Calculated properties

compound  space group  case  method  remark  result
HgCdO2  R-3m  F on O's site  r2SCAN with HSE06 band edges  further charges may be stable  emission width at 300 K (hole capture at charge 0) 0.49 eV
heidornite (Na2Ca3B5O8(SO4)2(OH)2Cl)  -  Se at the Cl position  r2SCAN with HSE06 band edges  -  emission width at 300 K (electron capture at charge 0) 0.82 eV
Hf3SnO8  #3  Al at the Hf position, on the 1c site with fractional coordinates (0.5, 0.5, 0)  r2SCAN with HSE06 band edges  -  emission width at 300 K (electron capture at charge 0) 0.73 eV
Sr3ZnPtO6  #167  N at the O position  r2SCAN with HSE06 band edges  -  emission width at 300 K (electron capture at charge 0) 0.54 eV
Zn4P6ON12  I-43m  Zn vacancy  r2SCAN with HSE06 band edges  -  emission width at 300 K (electron capture at charge -1) 0.67 eV
Sm2O2(CN2)  #164  O vacancy  r2SCAN with HSE06 band edges  further charges may be stable  emission width at 300 K (hole capture at charge +1) 0.61 eV
Na2Ba2UO2S4  #2  F at the S position, atomic position 2i: 0.32, 0.66, 0.82  r2SCAN with HSE06 band edges  -  emission width at 300 K (hole capture at charge 0) 0.46 eV
15R-SiC  R3m  B on C's site, site 3a at 0 0 0.05  r2SCAN with HSE06 band edges  further charges may be stable  emission width at 300 K (electron capture at charge 0) 0.37 eV